DFT results

Calculations on gold at the germanium position (Au_{Ge}) in MnCo2Ge [Fm-3m, no. 225] (substituted fraction x = 1/8) with DFT (PBEsol) yield a density of electronic states g(E) within roughly 0.4 eV on either side of the Fermi level of 0.503 states/eV per atom, an electron spin polarization in an energy window around EF of 49.28 %, a total magnetic moment per cell of 37.28 μ_B and a highest spin moment of any atom of 2.997 μ_B.